Computed values

B2GP-PLYP-D3(BJ)//ωB97X-D3(BJ) predicts that the gas-phase ion-pair formation e⁻ + BiMe3 → BiMe2⁺ + CH3⁻ + e⁻ (remark: not checked against measurements) has a thermochemical threshold E$_{th}$(0 K) of 9.30 eV.

transition-state theory with Eckart tunneling on PW6B95-D3(BJ)//ωB97X-D3(BJ) gives the gas-phase ligand exchange Cu(dmap)2 + BH3 → CuH(dmap) + BH2OCH(CH2N(CH3)2)(CH3) (dmap: 1-dimethylamino-2-propoxide) (remark: not checked against measurements; in ωB97M-V at 300 °C it's limited by collisions, so only an upper bound; overstated, as the saddle lies below the reactants) a log10(k$_∞$/cm³ molecule⁻¹ s⁻¹) at 100 °C of -9.2, a log10(k$_∞$/cm³ molecule⁻¹ s⁻¹) at 200 °C of -9.2, a log10(k$_∞$/cm³ molecule⁻¹ s⁻¹) at 300 °C of -9.1 and a log10(k$_∞$/cm³ molecule⁻¹ s⁻¹) at 400 °C of -9.2.

r²SCAN-D4//ωB97X-D3(BJ) gives the gas-phase dissociation Co(O)H2 → Co(O)H + H (remark: not checked against measurements; the double hybrid and the other functionals disagree; a species has a lower, rearranged form; the neutral has a lower form) a dissociation energy at 0 K of 1.84 eV.

rev-vdW-DF2 predicts that COH on Ni-terminated δ-Ni$_2$Si(100), indexed with b < a < c has a net Bader charge of the adsorbate of -0.45 e, a work function shift on adsorption at 1 adsorbate per 1.05 nm² of -0.29 eV and an upper end of the adsorbate's harmonic vibrational spectrum of 3496 cm-1.

r²SCAN+rVV10 on rescaled rev-vdW-DF2 geometries predicts that outward diffusion of B at the Mo(110) surface (1.8 B atoms/nm², from its most stable site up to 2.15 Å deep to that on the surface) (remark: not checked against measurements) has an overall ΔE‡ (no ZPE correction) of 0.57 eV.

HSE06 ΔSCF gives a Si atom (bonded to 3 O at 1.61 to 1.65 Å and 1 N at 1.74 Å; 2.2 Å from the defect's centre; 1.1 Å into the amorphous SiO2 from the interface at the N face (000-1) of GaN) at interstitial H (charge +1; 2.4 Å into the amorphous SiO2 from the interface at the N face (000-1) of GaN) in a stack of GaN/SiO$_2$ heterostructure formed on the polar surfaces of GaN (remark: atoms' shifts narrowly missed their lab check; one small model of the interface; the frozen core made Si's shifts 12% too large in test molecules) a Si 2p core-level shift with respect to the mean binding energy in the interior of a-SiO$_2$ without the defect of 0.64 eV.

binary-encounter-Bethe (BEB) theory on Hartree-Fock orbitals with an ωB97M-V threshold gives gaseous MoBr4 (name: molybdenum tetrabromide) (remark: not checked against measurements; its ionization threshold is unsure; Hartree-Fock's electronic state may differ from DFT's) a peak electron-impact TICS of 19.1 Å² and an electron energy at the ionization cross section maximum of 66 eV.

HSE06-D3(BJ)//r²SCAN+rVV10 gives (2,4-dimethylpentadienyl)(ethylcyclopentadienyl)ruthenium adsorbed on a full inhibitor layer of bis(dimethylamino)dimethylsilane (bound by SiMe2(NMe2)2 + H* → SiC4H12N* + C2H7N; 0.7 per nm²) on methylated amorphous SiO2 (a model of SiOCH), with 2.8 Si-CH3 and 1.4 OH per nm² (1.45 nm² cell) (remark: not checked against measurements; one patch of a glass that a learned potential made; the slab may have a lower form) a molecular ΔE$_{ads}$ (negative for binding) of -0.83 eV.

a collision-limit estimate on ωB97M-V//PBE0-D3(BJ) with Lindemann falloff predicts that the gas-phase reaction BH2OH → BHOH + H (remark: not checked against measurements) has a log10 of the upper limit to the rate constant in s⁻¹ at 300 °C in 100 Pa of N$_2$ of -26.1.

harmonic transition-state theory on r²SCAN+rVV10//rev-vdW-DF2 predicts that the elementary step CH$_2$CHCHCH$_2$* + * → CH$_2$CHCCH$_2$* + H* on Ru(10$\bar{1}$5) (remark: the same calculation in rev-vdW-DF2 missed its lab check on barriers) has a log10 k$_f$(200 °C) in s⁻¹ of 4.9, a log10 k$_f$(300 °C) in s⁻¹ of 6.3, a log10 k$_f$(400 °C) in s⁻¹ of 7.2, a log10(k$_{rev}$/s⁻¹) at 300 °C, per site at unit coverages of 7.0 and a reactive sticking coefficient at 300 °C (log10) of 0.0.

r²SCAN ΔSCF gives an O atom (of a hydroxyl; neighbours Ga at 1.90 Å (which has 4 O), In at 2.30 Å (6 O); H at 0.971 Å; 0.97 Å from the defect) at interstitial H (charge -1; as a hydroxyl; nearest metals Ga at 2.4 Å, In at 2.6 Å, In at 2.6 Å, Zn at 3.0 Å and Ga at 3.2 Å) in InGaZnO$_4$ quenched into the amorphous state at 270 K ps⁻¹ (remark: a learned potential made the glass; it may ionize in a larger cell; metals trap two of the electrons, and in HSE06 such forms are almost never as stable as charge +1; includes a lasting rearrangement of the glass; without the cell's charged background, about 0.2 eV higher per unit of positive charge) an O 1s XPS binding energy shift vs. the mean over O atoms in the defect-free film of 1.56 eV.

r²SCAN+rVV10//rev-vdW-DF2 gives loss of one H atom from adsorbed C$_2$H$_6$ to the surface, forming C$_2$H$_5$* and H*, on Si-terminated NbSi$_2$(10$\bar{1}$2) (remark: the same calculation in rev-vdW-DF2 missed its lab check) an E$_a$ from the adsorbed reactant of 1.10 eV and a transition-state energy referenced to the vapor-phase reactant of 0.87 eV.